First-principles data

compound & theory & remark & closest N(ads)–Nb(surf) contact [angstrom] & r(C–H) within the adsorbate [angstrom] & r(C–N) within the adsorbate [angstrom] & longest N-H bond length in the adsorbate [angstrom] \\
\hline
CH3NH2 adsorbed on the (10-12) facet of NbSi2 with Si as the terminating layer & rev-vdW-DF2 & the surface itself rearranges & 2.38 & 1.10 & 1.49 & 1.03 \\